DFT results

crystal; symmetry; method; remark; CaGa₂Sn–CaGa₂Ge mixing energy (P4/mmm endmembers as reference) [meV/atom]
Ca₄Ga₈SnGe₃; I4/mmm; AM05; doubtful: it includes the strain energy of another functional's geometry; 4.107